Computed values

Q: What does DFT (r2SCAN) give for LiRhCu6 (P-6m2, No. 187)?
A: The unscreened plasma energy of free electrons is 4.40 eV, the least unscreened plasma energy over polarisations is 4.30 eV, the plasmonic quality −ε1/ε2 at 633 nm is 0.32, the sunlight absorbed by an opaque piece is 34 %, the daylight through a 10 nm film is 22 % and the width of hyperbolic range is 0.00 eV.

Task: estimate the DFT (r2SCAN) result for Pd2Pt6Al (P42/mnm).
Answer: unscreened plasma energy of free electrons 4.92 eV, plasmonic quality −ε1/ε2 at 633 nm 0.84, sunlight absorbed by an opaque piece 25 %, daylight through a 10 nm film 21 %, width of hyperbolic range 0.00 eV and mean interband ε2 from 800 to 2500 nm 59

Task: estimate the DFT (r2SCAN) result for LaRhZn (C2/m, No. 12).
Answer: unscreened plasma energy of free electrons 4.17 eV, least unscreened plasma energy over polarisations 3.54 eV, lowest plasmon 11.61 eV, plasmonic quality −ε1/ε2 at 633 nm 0.02, sunlight absorbed by an opaque piece 44 % and daylight through a 10 nm film 26 %

Q: What does DFT (r2SCAN) give for Ca3YIn2 (Pmc21, No. 26)?
A: The unscreened plasma energy of free electrons is 1.81 eV, the least unscreened plasma energy over polarisations is 1.37 eV, the lowest plasmon is 11.12 eV, the plasmonic quality −ε1/ε2 at 633 nm is 0.20, the sunlight absorbed by an opaque piece is 44 % and the daylight through a 10 nm film is 32 %.

Task: estimate the r2SCAN+rVV10 result for LaMgBi2 (P4/nmm, No. 129).
Answer: unscreened plasma energy of free electrons 3.81 eV, least unscreened plasma energy over polarisations 2.21 eV, lowest plasmon 12.09 eV, sunlight absorbed by an opaque piece 50 %, daylight through a 10 nm film 27 % and width of hyperbolic range 0.00 eV

Task: estimate the DFT (r2SCAN) result for Mg6IrAg2 (P-3m1, No. 164).
Answer: unscreened plasma energy of free electrons 6.20 eV, least unscreened plasma energy over polarisations 6.01 eV, lowest plasmon 10.92 eV, plasmonic quality −ε1/ε2 at 633 nm 0.91, sunlight absorbed by an opaque piece 26 % and daylight through a 10 nm film 24 %

Q: What does DFT (r2SCAN) give for Ca2NiCu3Sn4 (P-4m2, No. 115)?
A: The unscreened plasma energy of free electrons is 5.37 eV, the least unscreened plasma energy over polarisations is 3.52 eV, the lowest plasmon is 12.98 eV, the plasmonic quality −ε1/ε2 at 633 nm is 0.73, the sunlight absorbed by an opaque piece is 36 % and the daylight through a 10 nm film is 41 %.

Task: estimate the DFT (r2SCAN) result for Mg5Zn6 (Cmmm, No. 65).
Answer: unscreened plasma energy of free electrons 6.82 eV, least unscreened plasma energy over polarisations 5.50 eV, lowest plasmon 11.76 eV, plasmonic quality −ε1/ε2 at 633 nm 0.69, sunlight absorbed by an opaque piece 20 % and daylight through a 10 nm film 11 %

Task: estimate the DFT (r2SCAN) result for Ca2Au2In (Immm, No. 71).
Answer: unscreened plasma energy of free electrons 4.77 eV, least unscreened plasma energy over polarisations 3.64 eV, lowest plasmon 11.23 eV, plasmonic quality −ε1/ε2 at 633 nm 1.9, sunlight absorbed by an opaque piece 27 % and daylight through a 10 nm film 45 %

Q: What does r2SCAN+rVV10 give for SrCu (P63/mmc, No. 194)?
A: The unscreened plasma energy of free electrons is 3.96 eV, the lowest plasmon is 5.70 eV, the plasmonic quality −ε1/ε2 at 633 nm is 1.4, the sunlight absorbed by an opaque piece is 34 %, the daylight through a 10 nm film is 56 % and the width of hyperbolic range is 0.00 eV.

Q: What does DFT (r2SCAN) give for Ca2Pd6P (R-3m, No. 166)?
A: The unscreened plasma energy of free electrons is 3.38 eV, the lowest plasmon is 10.68 eV, the plasmonic quality −ε1/ε2 at 633 nm is 0.02, the sunlight absorbed by an opaque piece is 46 %, the daylight through a 10 nm film is 34 % and the width of hyperbolic range is 0.00 eV.

Task: estimate the r2SCAN+rVV10 result for Ca2AuTe (Cmcm, No. 63).
Answer: unscreened plasma energy of free electrons 3.11 eV, least unscreened plasma energy over polarisations 0.92 eV, lowest plasmon 1.35 eV, width of clear window above plasmon 0.00 eV, sunlight absorbed by an opaque piece 64 % and daylight through a 10 nm film 53 %

Task: estimate the r2SCAN+rVV10 result for Ag2Au3S3 (C2, No. 5).
Answer: unscreened plasma energy of free electrons 2.11 eV, least unscreened plasma energy over polarisations 1.34 eV, lowest plasmon 11.13 eV, sunlight absorbed by an opaque piece 72 %, daylight through a 10 nm film 66 % and width of hyperbolic range 0.13 eV

Task: estimate the DFT (r2SCAN) result for NbMnFeSn (F-43m, No. 216).
Answer: unscreened plasma energy of free electrons 2.53 eV, lowest plasmon 18.00 eV, sunlight absorbed by an opaque piece 44 %, daylight through a 10 nm film 26 % and mean interband ε2 from 800 to 2500 nm 39

Task: estimate the r2SCAN+rVV10 result for Ca2Zr2BiSb (P4mm, No. 99).
Answer: unscreened plasma energy of free electrons 2.59 eV, least unscreened plasma energy over polarisations 0.50 eV, lowest plasmon 14.65 eV, sunlight absorbed by an opaque piece 58 %, daylight through a 10 nm film 40 % and width of hyperbolic range 0.25 eV

Q: What does DFT (r2SCAN) give for Sr2Rh2Si (C2/c, No. 15)?
A: The unscreened plasma energy of free electrons is 2.67 eV, the least unscreened plasma energy over polarisations is 1.60 eV, the lowest plasmon is 10.87 eV, the sunlight absorbed by an opaque piece is 48 %, the daylight through a 10 nm film is 31 % and the width of hyperbolic range is 0.00 eV.